Simulation summary

Task: estimate the r²SCAN ΔSCF on r²SCAN+rVV10 geometries result for a C atom (in C11H13Hf; bonded to H, 2 C and Hf; one of 10 alike) of reacted HfCp2Me2 (split into C11H13Hf (on O) and CH3 (on Si)) on dried non-crystalline SiO2 with strained, surface-exposed Si and free OH at an areal density of 1.4 nm⁻² (surface coverage 0.69 nm⁻²) (remark: not checked against measurements; one small patch, and a learned potential made the glass; the surface is metastable, as it has a lower form; other products may be lower).
Answer: core-level C 1s binding-energy shift (relative to C bonded to H, 2 C and Hf in gaseous HfCp2Me2) 0.08 eV, initial-state part of the C 1s shift (relative to C bonded to H, 2 C and Hf in gaseous HfCp2Me2) 0.61 eV and final-state (screening) part of the C 1s shift (relative to C bonded to H, 2 C and Hf in gaseous HfCp2Me2) -0.53 eV